Q: What does rev-vdW-DF2 give for the elementary step SiF3N(CH3)2* + * → SiF2N(CH3)2* + F* on Mo5Si3(110) with Si termination (remark: not checked against measurements)?
A: The reaction energy at infinite separation of the adsorbed species is -0.64 eV.

Q: What does rev-vdW-DF2 give for the band of the rock of CH3 bonded to Ga (mixed with the rock of CH3 bonded to Al; 2 modes per cell) at the reacting site before the step AlMe2* → AlMe* + Me* (earlier: AlMe3 monomer dissociates at its bond to Me) on amorphous InGaZnO4 with no adsorbates (1.2 nm² cell) (remark: such values missed their lab check in r2SCAN+rVV10; one small patch, and a learned potential made the glass)?
A: The intensity-weighted band center in the harmonic approximation is 736 cm⁻¹.